Compound	Space group	System	Theory	Remark	Result
tetragonal Ta2Ni3	P4/nmm	+0.5% biaxial strain parallel to (001)	EAM (force field)	doubtful: it relaxed to a cell whose proportions differ from the given one's by over 8%	E_strained − E_unstrained 0.220 meV atom⁻¹; average in-plane stress (tensile positive) 0.558 GPa
trigonal Cu2GaAlO4	P-3m1	+1.6% biaxial strain parallel to (0001), zero out-of-plane strain	PET-MAD-S 1.6 (machine-learned potential)	-	E_strained − E_unstrained 5.844 meV atom⁻¹; average in-plane stress (tensile positive) 5.426 GPa
orthorhombic Cu2ZnSnS4 (copper zinc tin sulfide)	Pmn2_1	-1.2% biaxial strain parallel to (010)	GGA-PBEsol	-	E_strained − E_unstrained 2.556 meV atom⁻¹; average in-plane stress (tensile positive) -1.635 GPa
orthorhombic Hf3GeN	Cmcm	+1.6% biaxial strain parallel to (100)	PET-MAD-S 1.6 (machine-learned potential)	-	E_strained − E_unstrained 8.301 meV atom⁻¹; average in-plane stress (tensile positive) 4.908 GPa
BaSn2Te3	P-3m1	+2.4% uniaxial strain along [0001], other dimensions held	PET-OMat-S (machine-learned potential)	-	E_strained − E_unstrained 3.426 meV atom⁻¹; uniaxial stress (tension positive) 1.217 GPa
tetragonal Ba2IrO4	I4/mmm	+1.6% biaxial strain parallel to (100)	PET-MAD-S 1.6 (machine-learned potential)	-	E_strained − E_unstrained 3.495 meV atom⁻¹; average in-plane stress (tensile positive) 2.264 GPa
tetragonal InGa2	I4/mmm	+2% biaxial strain parallel to (001)	BEEF-vdW	doubtful: the k-mesh, or the interpolation on it, may be too coarse	E_strained − E_unstrained 2.356 meV atom⁻¹; average in-plane stress (tensile positive) 0.658 GPa
monoclinic Co4NiCu5	Cm	+1.2% biaxial strain parallel to (100)	PET-OMat-S (machine-learned potential)	-	E_strained − E_unstrained 2.616 meV atom⁻¹; average in-plane stress (tensile positive) 3.076 GPa
Mn2Co21B6	Fm-3m	-0.75% biaxial strain in the (001) plane	r²SCAN	doubtful	E_strained − E_unstrained -1.605 meV atom⁻¹; average in-plane stress (tensile positive) -2.163 GPa
Ti2AlC MAX phase	-	-2% [1-100] uniaxial strain	SevenNet-0 (machine-learned potential)	-	E_strained − E_unstrained 3.068 meV atom⁻¹; uniaxial stress (tension positive) -3.466 GPa
hexagonal BaRuO3 (barium ruthenate)	P6_3mc	+1.5% biaxial strain parallel to (10-10)	PET-MAD-S 1.6 (machine-learned potential)	-	E_strained − E_unstrained 4.213 meV atom⁻¹; average in-plane stress (tensile positive) 3.158 GPa
monoclinic Cu2HfTe3	C2/m	-1.2% [100] uniaxial strain	BEEF-vdW	-	E_strained − E_unstrained 0.873 meV atom⁻¹; uniaxial stress (tension positive) -0.861 GPa
tetragonal Ta2Au3	I4/mmm	+2% strain along the [100] axis, no transverse cell relaxation	PET-OMAD-S (machine-learned potential)	-	E_strained − E_unstrained 4.958 meV atom⁻¹; uniaxial stress (tension positive) 4.711 GPa
monoclinic Ba2LaTaO6	C2/m	+1% [100] uniaxial strain	GGA-PBEsol	-	E_strained − E_unstrained 0.682 meV atom⁻¹; uniaxial stress (tension positive) 1.522 GPa
ZrTe	P-6m2	+3% uniaxial strain along [1-100]	PET-MAD-S 1.6 (machine-learned potential)	-	E_strained − E_unstrained 6.814 meV atom⁻¹; uniaxial stress (tension positive) 2.892 GPa
triclinic Cu2HgSiS2TeSe	P1	-3% biaxial strain parallel to (001)	r²SCAN	-	E_strained − E_unstrained 9.641 meV atom⁻¹; average in-plane stress (tensile positive) -2.339 GPa